harmonic transition-state theory on rev-vdW-DF2 gives the reaction Mo((CH3)3CN)2(N(CH3)2)2* → Mo((CH3)3CN)(N(CH3)2)2* + (CH3)3CN* on Mo(110) precovered with 1.1 (CH3)3CN per nm² (A = 1.75 nm²) (remark: this method missed its lab check on clean surfaces' barriers; an adsorbed state may be short-lived; only an estimate, as no saddle converged; may be too fast, as any rise to the separated fragments isn't counted) a log10 of the forward rate constant in s⁻¹ (200 °C) of 7.4, a log10 of the forward rate constant in s⁻¹ (300 °C) of 8.5 and a log10 of the forward rate constant in s⁻¹ (400 °C) of 9.3.
harmonic transition-state theory on optB88-vdW//rev-vdW-DF2 predicts that the reaction BH2N(C(CH3)(NCH(CH3)2))(CH(CH3)2)* → iPr-amd* + BH2* on Cu(111) (iPr-amd: N,N'-diisopropylacetamidinate) (remark: the same calculation in rev-vdW-DF2 missed its lab check on barriers) has a log10 of the forward rate constant in s⁻¹ (200 °C) of 1.2, a log10 of the forward rate constant in s⁻¹ (300 °C) of 3.3, a log10 of the forward rate constant in s⁻¹ (400 °C) of 4.8, a log10 of the backward rate constant in s⁻¹ (300 °C, per site at unit coverages) of 11.0 and a log10 of the reaction probability per collision from the gas (300 °C) of -6.9.
harmonic transition-state theory on rev-vdW-DF2 predicts that the dissociation of adsorbed CH₂CHCH₂ into adsorbed CH₂CHCH and H on Rh(211) (remark: this method missed its lab check on barriers) has a log10 of the forward rate constant in s⁻¹ (200 °C) of 6.4, a log10 of the forward rate constant in s⁻¹ (300 °C) of 7.4, a log10 of the forward rate constant in s⁻¹ (400 °C) of 8.2 and a log10 of the backward rate constant in s⁻¹ (300 °C, per site at unit coverages) of 9.1.
harmonic transition-state theory on r2SCAN+rVV10//rev-vdW-DF2 gives the reaction HN(CH3)2* → N(CH3)2* + H* on Ni/Si-terminated NiSi(111) (remark: the same calculation in rev-vdW-DF2 missed its lab check on barriers) a log10 of the forward rate constant in s⁻¹ (200 °C) of 5.5, a log10 of the forward rate constant in s⁻¹ (300 °C) of 6.9, a log10 of the forward rate constant in s⁻¹ (400 °C) of 7.8, a log10 of the backward rate constant in s⁻¹ (300 °C, per site at unit coverages) of 1.8 and a log10 of the reaction probability per collision from the gas (300 °C) of 0.0.
harmonic transition-state theory on r2SCAN+rVV10//rev-vdW-DF2 gives the reaction cyclo[C(C(CH)(CH3))CHCHC(CH2)CHCH]* + O* → cyclo[C(C(C)(CH3))CHCHC(CH2)CHCH]* + OH* on Ru(0001) (remark: the same calculation in rev-vdW-DF2 missed its lab check on barriers) a log10 of the forward rate constant in s⁻¹ (200 °C, per site at unit coverages) of -2.2, a log10 of the forward rate constant in s⁻¹ (300 °C, per site at unit coverages) of 0.5, a log10 of the forward rate constant in s⁻¹ (400 °C, per site at unit coverages) of 2.4 and a log10 of the backward rate constant in s⁻¹ (300 °C, per site at unit coverages) of 4.1.
harmonic transition-state theory on rev-vdW-DF2 predicts that the bond scission of adsorbed SiH₃SiH₂ that gives SiH₃* and SiH₂* on Si-terminated WSi₂(112) with the tetragonal crystal structure (remark: this method missed its lab check on barriers; no saddle, as the path falls straight to the products) has a log10 of the forward rate constant in s⁻¹ (200 °C) of 8.0, a log10 of the forward rate constant in s⁻¹ (300 °C) of 8.7, a log10 of the forward rate constant in s⁻¹ (400 °C) of 9.2 and a log10 of the backward rate constant in s⁻¹ (300 °C, per site at unit coverages) of 4.1.
harmonic transition-state theory on rev-vdW-DF2 predicts that the elementary step NH₂* + O* → NH* + OH* on Ir(211) (remark: this method missed its lab check on barriers; the barrier may be too low, as DFT didn't follow the whole path; a much lower path may exist) has a log10 of the forward rate constant in s⁻¹ (200 °C, per site at unit coverages) of -5.1, a log10 of the forward rate constant in s⁻¹ (300 °C, per site at unit coverages) of -2.0, a log10 of the forward rate constant in s⁻¹ (400 °C, per site at unit coverages) of 0.2 and a log10 of the backward rate constant in s⁻¹ (300 °C, per site at unit coverages) of 0.7.
harmonic transition-state theory on optB88-vdW//rev-vdW-DF2 gives Al(CH₃CH(CH₂)CH₃)(CH₃)(ad) → Al(CH₃)(ad) + CH₃CH(CH₂)CH₃(ad) on γ-TiAl(110) (Al termination) (remark: the same calculation in rev-vdW-DF2 missed its lab check on barriers; no saddle, as the path falls straight to the products) a log10 of the forward rate constant in s⁻¹ (200 °C) of 12.4, a log10 of the forward rate constant in s⁻¹ (300 °C) of 12.5, a log10 of the forward rate constant in s⁻¹ (400 °C) of 12.5 and a log10 of the backward rate constant in s⁻¹ (300 °C, per site at unit coverages) of 10.5.
harmonic transition-state theory on optB88-vdW//rev-vdW-DF2 gives the elementary step Co(CH₂CHCH₂)(CO)₃* → Co(CH₂CHCH₂)(CO)₂* + CO* on CoSi(100) with mixed Co/Si termination (remark: the same calculation in rev-vdW-DF2 missed its lab check on barriers) a log10 of the forward rate constant in s⁻¹ (200 °C) of 10.9, a log10 of the forward rate constant in s⁻¹ (300 °C) of 11.4, a log10 of the forward rate constant in s⁻¹ (400 °C) of 11.7, a log10 of the backward rate constant in s⁻¹ (300 °C, per site at unit coverages) of -6.8 and a log10 of the reaction probability per collision from the gas (300 °C) of 0.0.
harmonic transition-state theory on rev-vdW-DF2 predicts that the reaction CH3CH2CH3* → CH3CHCH3* + H* on Si-terminated C54-TiSi2(111) (remark: this method missed its lab check on barriers) has a log10 of the forward rate constant in s⁻¹ (200 °C) of -2.6, a log10 of the forward rate constant in s⁻¹ (300 °C) of -0.2, a log10 of the forward rate constant in s⁻¹ (400 °C) of 1.5, a log10 of the backward rate constant in s⁻¹ (300 °C, per site at unit coverages) of 1.6 and a log10 of the reaction probability per collision from the gas (300 °C) of -12.8.
harmonic transition-state theory on RPBE//rev-vdW-DF2 predicts that the reaction Rh(acac)* → Rh(CH3C(O)CC(CH3)O)* + H* on Al/Rh-terminated RhAl(110) (acac: acetylacetonate) has a log10 of the forward rate constant in s⁻¹ (200 °C) of 7.8, a log10 of the forward rate constant in s⁻¹ (300 °C) of 8.7, a log10 of the forward rate constant in s⁻¹ (400 °C) of 9.4 and a log10 of the backward rate constant in s⁻¹ (300 °C, per site at unit coverages) of 7.5.
harmonic transition-state theory on rev-vdW-DF2 predicts that the reaction SiCl3N(CH3)2* → SiCl2N(CH3)2* + Cl* on Si-terminated NbSi2(10-12) (remark: this method missed its lab check on barriers) has a log10 of the forward rate constant in s⁻¹ (200 °C) of 6.4, a log10 of the forward rate constant in s⁻¹ (300 °C) of 7.3, a log10 of the forward rate constant in s⁻¹ (400 °C) of 8.0, a log10 of the backward rate constant in s⁻¹ (300 °C, per site at unit coverages) of -4.9 and a log10 of the reaction probability per collision from the gas (300 °C) of -4.6.